First-principles data

| Compound | Symmetry | Functional | Calculated E_gap [eV] |
|---|---|---|---|
| K₂AlOHF₅ | P2 | HSE06 | 7.20 |